First-principles data

Compound & Symmetry & Method & Vzz(Cs) [×10²¹ V/m²] & Asymmetry parameter of the electric field gradient at Cs & Cs quadrupolar coupling magnitude [MHz] & Highest-frequency Cs NQR line [MHz] & Vzz(Ac) [×10²¹ V/m²] & Asymmetry parameter of the electric field gradient at Ac \\
\hline
Cs2Ac2PaSe6 & C2/m & r2SCAN+rVV10 & -8.29 & 0.19 & 0.687 & 0.147 & 14.4 & 0.02 \\